Simulation summary

We ran ωB97X-D3(BJ) on the metathesis reaction PtF6 + SiH(CH3)3 → PtHF5 + SiF(CH3)3 in the gas phase and found that its d(Si–F) of the new bond in the second product is 1.62 angstrom, its Mayer bond index for the Si-F bond formed in the second product is 1.07 and its Hirshfeld (stockholder) charge on the second product's Si atom is 0.45 e.
When the gas-phase abstraction pathway from SiF4 + SiCl3 to SiF3 + SiCl3F is calculated with ωB97X-D3(BJ), the d(Si–F) of the new bond in the second product is 1.58 angstrom, the Mayer bond index for the Si-F bond formed in the second product is 1.18 and the Hirshfeld (stockholder) charge on the second product's Si atom is 0.42 e.
We ran ωB97X-D3(BJ) on the transition state of the gas-phase ligand exchange SiF4 + SiH2Cl2 → SiHF3 + SiHCl2F (singlet path) and found that its Si-F distance (forming bond) is 1.88 angstrom and its Mayer bond order of the incipient Si···F bond is 0.53.
When the transition state for the gas-phase ligand-exchange reaction HfHF3 + SiH4 → HfH2F2 + SiH3F (singlet pathway) is calculated with ωB97X-D3(BJ), the Si-F distance (forming bond) is 1.79 angstrom and the Mayer bond order of the incipient Si···F bond is 0.66.